{"formula": "the gas-phase dissociation MnCpF⁺ → MnCp + F⁺", "xc": "ωB97M-V//ωB97X-D3(BJ)", "remark": "not checked against measurements", "ΔE_diss(0 K) [eV]": 14.78}
{"formula": "the gas-phase dissociation ZrMe3⁺ → ZrMe2 + CH3⁺", "xc": "ωB97M-V//ωB97X-D3(BJ)", "remark": "not checked against measurements; a ground state's spin is unsure", "ΔE_diss(0 K) [eV]": 6.68}
{"formula": "gas-phase dissociation ClNO2⁻ (much stretched) → ClNO⁻ (as loosely held pieces) + O", "xc": "ωB97M-V//ωB97X-D3(BJ)", "remark": "not checked against measurements", "ΔE_diss(0 K) [eV]": 3.35}
{"formula": "gas-phase dissociation SiMe2Br⁻ → SiMe2 + Br⁻", "xc": "ωB97M-V//ωB97X-D3(BJ)", "remark": "not checked against measurements", "ΔE_diss(0 K) [eV]": 1.43}
{"formula": "splitting of a free, rearranged CBrI3⁺ ion into neutral CI3 and a singly charged bromine cation", "xc": "ωB97M-V//ωB97X-D3(BJ)", "remark": "not checked against measurements", "ΔE_diss(0 K) [eV]": 4.79}
{"formula": "gas-phase dissociation GeMe2(CF3)⁻ → GeMe2 + CF3⁻", "xc": "ωB97M-V//ωB97X-D3(BJ)", "remark": "not checked against measurements; a structure keeps a stray imaginary mode", "ΔE_diss(0 K) [eV]": 2.38}
{"formula": "gas-phase dissociation SbH2(iPr)⁺ → SbH(iPr) + H⁺", "xc": "ωB97M-V//ωB97X-D3(BJ)", "remark": "not checked against measurements", "ΔE_diss(0 K) [eV]": 7.90}
{"formula": "gas-phase fragmentation of the SiH2Cl⁻ anion to Cl⁻ and neutral SiH2", "xc": "ωB97M-V//ωB97X-D3(BJ)", "remark": "not checked against measurements", "ΔE_diss(0 K) [eV]": 1.94}
{"formula": "gas-phase Cl-loss channel [PtOCl2]⁺ → [PtOCl]⁺ + Cl", "xc": "ωB97M-V//ωB97X-D3(BJ)", "remark": "not checked against measurements", "ΔE_diss(0 K) [eV]": 2.58}
{"formula": "gas-phase release of a singly charged fluorine cation from InF(NH2)2⁺ to form In(NH2)2", "xc": "ωB97M-V//ωB97X-D3(BJ)", "remark": "not checked against measurements", "ΔE_diss(0 K) [eV]": 13.29}
{"formula": "gas-phase dissociation PMe2⁻ → PMe + CH3⁻", "xc": "ωB97M-V//ωB97X-D3(BJ)", "remark": "not checked against measurements", "ΔE_diss(0 K) [eV]": 3.50}
{"formula": "gas-phase dissociation GeF4(py)⁺ (in loosely held pieces) → GeF3(py) + F⁺", "case": "py: pyridine", "xc": "ωB97M-V//ωB97X-D3(BJ)", "remark": "not checked against measurements", "ΔE_diss(0 K) [eV]": 12.98}